At the r2SCAN meta-GGA level, S at the symmetric Σ17 [001] tilt grain boundary with (530) boundary plane in bcc Mo (lowest-energy interstitial site, one solute atom per 0.87 nm²) (remark: this method missed its lab check) shows an E_seg vs. substitutional solute in bulk Mo (E_seg < 0: segregation favored) of -2.52 eV.
At the r2SCAN+rVV10 level, a free-standing (010) film of 6 cation layers cut from antipolar orthorhombic (Pbca) HfO2 (indexed on a 10.0 × 5.2 × 5.0 Å cell, at -3% biaxial strain, bare) (remark: not checked against measurements) shows a specific surface energy (mean of both faces, relative to the equally strained crystal) of 2.3 J/m², a relative energy (unstrained monoclinic P21/c bulk taken as zero) of 678.9 meV per cation, a relative energy of the identically strained bulk counterpart (unstrained monoclinic P21/c bulk taken as zero) of 102.4 meV per cation and an abs. face-to-face vacuum-level offset of 0.00 eV.
At the r2SCAN ΔSCF on r2SCAN+rVV10 geometries level, a Hf atom (in C12H29HfO4; bonded to 4 O, and to 2 O of the surface) of reacted Hf(OiPr)4 (turned into C12H29HfO4 (with H from the slab, on O)) on α-cristobalite SiO2(101) with 4.9 single silanols per nm² (coverage 0.61 per nm²) (remark: its lab check passed, but had no case like this; its calibration, in a metal, may not carry over; other products may be lower; less sure for a transition metal in a compound) shows a Hf 4f7/2 core-level binding energy (CLBE, from the surface's pre-adsorption vacuum level, aligned to one measured peak) of 21.43 eV.
According to RPBE on rescaled rev-vdW-DF2 geometries, Cu(100) with one Cu atom 3.6 Å below the surface replaced by Ag (remark: the same calculation in rev-vdW-DF2 missed its lab check on pure metals) has a reaction energy ΔE for host + Ag(s) → Ag-substituted host + Cu(s) of 0.42 eV and a seg. energy (ref. like site at depth 5.4 Å, negative favors this site) of 0.00 eV.
According to ωB97M-V//ωB97X-D3(BJ), gaseous FNO (name: nitrosyl fluoride) has an oxygen 2p content of the orbital vacated by vertical electron removal of 38 %, a fluorine 2p content of the orbital vacated by vertical electron removal of 35 %, a nitrogen 2p content of the orbital vacated by vertical electron removal of 13 %, a nitrogen 2s content of the orbital vacated by vertical electron removal of 12 % and a root-mean-square (RMS) radius of the orbital from which the electron is removed in vertical ionization of 1.3 Å.
According to ωB97M-V/SMD//B3LYP-D4 with no outer waters, aqueous [Ce(C3H3O4)(H2O)7]²⁺ (capped square antiprismatic, doublet, ligand bound by 2 carboxyl O, protonated at carboxyl O; ligand, in any protonation state: malonate) has a HOMO level of -9.198 eV, an energy of the lowest unoccupied molecular orbital (which may be diffuse) of 0.216 eV, a continuum-model energy of solvation of -1067.3 kJ/mol and a μ about the COM of 29.86 D.
At the r2SCAN+rVV10 level, the reaction Si-N + H2S → Si-SH + H-N of one molecule with one Si-N bond in Si3N4 in non-crystalline form (breaking one 1.82 Å bond, chosen for its low saddle-point energy, between an attacked Si with 4 N ligands and a leaving N linking 3 Si at 90° and 134° to the bond) (remark: not checked against measurements; a learned potential made the glass; other bonds change too; the molecule is no longer intact at the start) shows an energy of the pre-reaction complex relative to the gas-phase molecule and the bare glass of 2.88 eV.
At the PBE0-D3(BJ)//ωB97X-D3(BJ) level, the gas-phase ion-pair formation e⁻ + GaCl(OiPr) → GaCl⁻ + OiPr⁺ (rearranged) + e⁻ (remark: not checked against measurements) shows a thermochemical onset at 0 K of 6.88 eV.
According to RPBE at r2SCAN's lattice, Zn_In-H_i in bixbyite diindium trioxide (charge 0, C1 symmetry, local vibrational mode: the 3rd highest of 3, a bend or wag of H across its bond to O) has a harmonic frequency of 983 cm-1.
According to transition-state theory on rev-vdW-DF2//r2SCAN+rVV10, the reaction C2H5O* → C2H4 + O* + H* at a full inhibitor layer of ethanol (bound by EtOH + OH* → C2H5O* + H2O; 4.7 per nm²) on amorphous Ta2O5 with 4.7 OH per 100 Å² of surface (1.27 nm² supercell) (remark: r2SCAN+rVV10 missed its lab check on layers' densities and losses; one patch of a glass that a learned potential made; the slab has a lower form) has an Arrhenius Ea of the forward reaction at 250 °C of 1.82 eV, a lg(k_forward/s⁻¹) at 250 °C of -4.8 and a lg(k_rev/s⁻¹), T = 250 °C of 6.9.
At the LAK on r2SCAN geometries level, S-doped ZnO (P63mc, 6.25% of O sites substituted, 2.6×10²¹ cm⁻³) (neutral dopants in a periodic supercell, undoped r2SCAN lattice parameters, without SOC) (remark: the same calculation in HSE06 missed its lab check) shows a calculated ΔEg on doping (host-like band edges) of -0.092 eV.
According to r2SCAN meta-GGA, an O atom (bonded to 1 Ga and 2 Zn; 3.68 Å from the defect) at an O vacancy (charge 0; the missing O was bonded to 2 In and 2 Zn; nearest metals In at 1.8 Å, In at 2.2 Å, Zn at 2.5 Å and Zn at 2.6 Å) in reduced-density amorphous InGaZnO4 (ρ = 5.24 g cm⁻³) (remark: not checked against measurements; a learned potential made the glass; with the core hole its sign may differ) has an initial-state O 1s core-level shift (CLS) from the mean O binding energy in the defect-free film of 0.03 eV and a ΔEB(O 1s, initial state) with respect to the same site in the defect-free cell of -0.16 eV.
According to r2SCAN+rVV10, W single atom + V_S(top) in free-standing 1T-PtS2 monolayer (remark: not checked against measurements; assumes that the spin changes freely; a lower state that displaces an atom of the sheet isn't counted) has a through-plane migration barrier across the sheet from the deepest site of 3.38 eV.
At the transition-state theory on optB88-vdW//r2SCAN+rVV10 level, the reaction MoO2Br2 → MoO2Br* + Br* on amorphous MoO3 with 4.1 OH per nm² (a model of molybdenum's native oxide) (1.46 nm² cell, gas at 10 Pa) (remark: r2SCAN+rVV10 missed its lab check on sticking probabilities; from a constrained structure, not a true saddle; one patch of a glass that a learned potential made; with estimated vibrations) shows a decadic logarithm of the rate coefficient in s⁻¹ for reaction out of the adsorbed state at 250 °C of 6.9.
At the HSE06 on r2SCAN+rVV10 geometries level, a free-standing (010) film of 7 cation layers cut from polar orthorhombic (Pca21) ZrO2 (polar axis c, bare) (remark: not checked against measurements; the k-mesh can miss a band edge) shows an IE (higher-E_vac face) of 8.07 eV, an ionization potential (IP) at the face with the lower vacuum level of 7.95 eV, an EEA on the high-vacuum-level side of the film of 3.15 eV, an electron affinity of the surface with the lower vacuum level of 3.04 eV and a calculated energy gap (counting any surface states) of 4.9 eV.
At the detailed balance with unit sticking on optB88-vdW//rev-vdW-DF2 level, CH3C(O)CHCCH2* on Si-terminated IrSi(011) (setting with b < a < c) (remark: the same calculation in rev-vdW-DF2 missed its lab check on binding energies) shows a desorption rate constant at 200 °C, log10(k/s⁻¹) of -9.6, a desorption rate constant at 300 °C, log10(k/s⁻¹) of -4.4 and a desorption rate constant at 400 °C, log10(k/s⁻¹) of -0.8.
At the B2GP-PLYP-D3(BJ)//ωB97X-D3(BJ) level, bond scission in a free MnCl(CO)3 molecule to form MnCl(CO)2 and CO (remark: not checked against measurements; spin-contaminated) shows a bond dissociation energy (BDE) at 0 K of 1.79 eV.
According to r2SCAN-D4/SMD//B3LYP-D4, Si-Si bond cleavage in Si(OH)3-SiH3 (a cluster model of silicon) by F⁻ in aqueous solution (associative attack at 1 molar etchant, with 3 more water molecules included explicitly) (remark: this method missed its lab check) has an activation free energy at 25 °C (largest rise from the reactants or any earlier minimum) of 46.4 kJ/mol and a log10(k_Eyring/s⁻¹) per bond at 25 °C with 1 mol/L etchant of 4.7.
According to RPBE//rev-vdW-DF2, the breakup of surface-bound CH3CHNCH3 into an adsorbed CH3CNCH3 fragment and one hydrogen adatom on the scandium/silicon-terminated (010) face of ScSi (c the shortest axis, b the longest) (remark: not checked against measurements; the program warned about an electronic state) has a ΔE of reaction with adsorbates at infinite separation of -0.01 eV.
At the LAK on r2SCAN geometries level, an O atom (neighbours Ga at 1.83 Å (which has 4 O), Ga at 1.96 Å (4 O), Ga at 2.00 Å (5 O); 2.84 Å from the defect) at an O vacancy (charge +1; the missing O was bonded to 1 In and 2 Ga; nearest metals Ga at 1.9 Å, In at 2.6 Å, Ga at 2.8 Å, In at 3.2 Å and Ga at 3.5 Å) in a-InGaZnO (In:Ga:Zn = 2:3:1) (remark: a learned potential made the glass; it may ionize in a larger cell; this form is never the stable one in HSE06) shows a s-orbital spin population in the atom's PAW sphere of 0.009 electrons and a p-orbital spin population in the atom's PAW sphere of 0.041 electrons.
According to r2SCAN+rVV10, monoclinic (P21/c) ZrO2 with Ce on 3.12% of the cation sites (stress-free, one quasi-random Zr31CeO64 cell) (remark: not checked against measurements) has a calculated energy gap (counting any defect levels) of 2.5 eV.
At the PBEsol + transition-state theory with r2SCAN vibrations level, NiSi (space group Pnma) (0.2 at.% excess Si) (remark: the same calculation in r2SCAN missed its lab check on diffusion in compounds; a lower path may exist) shows a local Arrhenius slope −kB ∂ln D/∂(1/T) at 300 °C for net-transport, non-tracer D of Ni along c of 2.15 eV, a lg D of Ni parallel to c at 100 °C, mass-transport diffusivity rather than tracer diffusivity, D in cm² s⁻¹ of -33.3, a lg D of Ni parallel to c at 300 °C, mass-transport diffusivity rather than tracer diffusivity, D in cm² s⁻¹ of -23.0 and a lg D of Ni parallel to c at 400 °C, mass-transport diffusivity rather than tracer diffusivity, D in cm² s⁻¹ of -20.2.
According to harmonic transition-state theory on optB88-vdW//rev-vdW-DF2, dissociation of adsorbed SiCl2OCH3 into SiClOCH3* and Cl* on Si-terminated NbSi2(10-12) (remark: the same calculation in rev-vdW-DF2 missed its lab check on barriers; the surface itself rearranges) has a base-10 logarithm of the forward reaction rate constant in s⁻¹ at 200 °C of 7.7, a base-10 logarithm of the forward reaction rate constant in s⁻¹ at 300 °C of 8.4, a base-10 logarithm of the forward reaction rate constant in s⁻¹ at 400 °C of 8.9 and a 300 °C reverse rate constant per site at unit coverages, log10(k/s⁻¹) of 8.0.
According to LAK on r2SCAN geometries, an O atom (bonded to 2 In and 2 Ga at 1.87 to 2.42 Å) in amorphous In-Ga-Zn oxide (In:Ga:Zn = 3:1:2) (defect-free, quenched sample 7) (remark: such values missed their lab check; a learned potential made the glass; the sign means little, as η is near 1) has a C_Q (e²qQ/h) of ¹⁷O of 2.18 MHz.